With B3LYP-D4/C-PCM with 12 explicit outer waters, we obtain for [Mn(C<sub>2</sub>O<sub>4</sub>)(H<sub>2</sub>O)<sub>4</sub>]⁰(aq) (octahedral, sextet, ligand bound by 2 carboxyl O; ligand, in any protonation state: oxalate) a ⟨r(Mn–O_carboxyl)⟩ of 2.183 Å, an average Mn–OH₂ bond length of 2.228 Å, a number of hydrogen bonds accepted from the solute by outer-shell water molecules of 8 and a number of solute–outer water hydrogen bonds with the solute as acceptor of 7.